Computed values

Crystal; Case; Theory; Remark; net number of Cu atoms deposited per unit area per cycle at 100 °C [atoms/nm²]; net number of Cu atoms deposited per unit area per cycle at 200 °C [atoms/nm²]; net number of Cu atoms deposited per unit area per cycle at 300 °C [atoms/nm²]; net number of Cu atoms deposited per unit area per cycle at 400 °C [atoms/nm²]
thermal atomic layer deposition of Cu on Cu(111) using Cu(hfac)2 followed by HCOOH; doses: 10 Pa for 2 s then 100 Pa for 10 s, with 5 s purges, hfac: hexafluoroacetylacetonate; a mean-field microkinetic model on optB88-vdW//rev-vdW-DF2 (worse than guessing on published processes); "this model missed its lab check; the precursor already loosens a ligand as it lands; the model has no sink for the precursor's carbon, so any that stays limits growth; self-limited growth"; 1.5; 2.4; 2.4; 1.6